HSEsol gives AgY2Se (space group Cmcm) a calculated band gap of 0.00 eV.

r2SCAN predicts that TlHgCsCl6(11-20) (space group P312) (3.4 Å thick layer) has an electron affinity of 4.18 eV.

rVV10 gives a two-dimensional (2D) nanosheet of ordered SnS1.6Se0.4 (space group C2/m) (1-layer) a calculated smallest direct gap of 0.858 eV.

AM05 predicts that a Cd-for-Cu substitution in copper(I) tetracyanoborate (CuBC4N4) (space group P-43m) (1/4 substitution) (remark: doubtful: it includes the strain energy of another functional's geometry) has a substitution energy of 2.23 eV.

PBEsol+D3(BJ) gives an Al-for-Cu substitution in infinite-layer CuSrO2 (Al doping level: 25%) (remark: doubtful: the average over energy may be far from the value at the Fermi level itself, and can even change the other way) a density of states within about 0.4 eV of the Fermi level of 0.128 states/eV per atom.

HSE06 predicts that the (001) surface of SnN2 (space group Pa-3) (7.6 Å film) has a surface energy of 1.61 J/m2.

HSE03 predicts that PdCaAs2 (space group Cmcm) has a density of states within about 0.2 eV of the Fermi level of 0.300 states/eV per atom.

PBEsol predicts that La3CrAl3Ge2 (space group P-62m) has a density of states within about 0.2 eV of the Fermi level of 0.389 states/eV per atom, a spin polarisation near the Fermi level of -8.77 %, a shear modulus (Hill average) of 53.63 GPa, a Young's modulus (Hill average) of 130.1 GPa, an elastic constant C11 of 119.7 GPa and an elastic constant C12 of 35.75 GPa.

HSE06 predicts that a neutral Sc vacancy in Ta3Sc2C4 (space group C2/m) (27-atom supercell, referenced to the pure elements) (remark: doubtful: it includes the strain energy of another functional's geometry) has a defect formation energy of 5.40 eV.

PBEsol+SOC gives Sn2Cu2Pr (space group P4/nmm) a net moment of 0.43 μB/atom.

rev-vdW-DF2 predicts that the (11-20) surface of K2PbSnAs2 (space group P3m1) (6.3 Å film) has an ionization energy of 3.53 eV.

PBEsol gives AlInN2 (space group P3m1) (remark: doubtful) a mean electronic relative permittivity of 6.485 and a long-wavelength refractive index (mean over directions) of 2.547.

PBEsol gives Zr6N6Te2S (space group P-31m) a volume of 15.7 Å³/atom.

HSE06 gives a Ti-for-Mg substitution in wurtzite magnesium telluride (space group P6_3mc) (1/24 substitution) a calculated gap between filled and empty levels of 2.400 eV, a net spin moment of the cell of 2 μB and a largest spin moment on one atom of 1.633 μB.

HSE06 gives Ga2Ca2Sr(100) (space group I4/mmm) (12.1 Å thick layer) a work function of 2.84 eV.

HSE06 predicts that an As-for-Te substitution (site 1 of 4) in Ga4InAgTe8 (space group C2) (As doping level: 12.5%) has a calculated widest gap near the Fermi level of 1.069 eV and a calculated gap between filled and empty levels of 0.000 eV.

PBEsol+SOC predicts that Cr substituting for Zn in zinc-blende ZnS (space group F-43m) (1 in 16) has a net spin moment of the cell of 4 μB, a largest spin moment on one atom of 3.449 μB and a largest orbital moment on one atom, in size of 0.114 μB.

r2SCAN predicts that ordered Zn0.25Cd0.75Se (space group P-43m) has a calculated widest gap near the Fermi level of 1.171 eV and a calculated gap between filled and empty levels of 1.171 eV.

PBEsol gives a neutral Nb vacancy (site 3 of 3) in VNb3TaN5 (space group P3m1) (40-atom supercell) a density of states within about 0.4 eV of the Fermi level of 0.263 states/eV per atom.

r2SCAN gives GaCuMn(10-10) (space group P-62m) (14.1 Å thick layer) a mean distance to the nearest neighbour of 2.534 Å, a distance between the film's outermost nuclei of 12.47 Å and a shortest distance between two atoms of 2.468 Å.

optB88-vdW predicts that Hg substituting for Zn (site 6 of 8) in Zn8S5Te3 (space group P3m1) (1 in 32) (remark: doubtful: it includes the strain energy of another functional's geometry) has a substitution energy of 1.00 eV.

GAM gives Hf4GaAlN2 (space group Amm2) a density of states within about 0.4 eV of the Fermi level of 0.320 states/eV per atom.

HSE06 predicts that an Ag-for-Ca substitution in monocalcium aluminate (CaAl2O4) (space group P2_1/m) (1/4 substitution) (remark: doubtful: the result may have an error that comes from the set-up or the analysis) has a mean distance from the doped site to its 7 nearest neighbours of 2.466 Å.

r2SCAN gives a Mo-for-Mn substitution in Pt2MnSc (space group P4/mmm) (1/8 substitution) a lattice constant a of 4.142 Å, a lattice constant c of 3.740 Å, a mean distance from the doped site to its 12 nearest neighbours of 2.849 Å and a change in volume per atom of 1.041 %.